## Cr_ad on free-standing ML InSe
dielectric-dependent range-separated hybrid r2SCAN results
equilibrium charge state at midgap: 1 e
most positive stable charge state: 1 e
most negative stable charge state: -1 e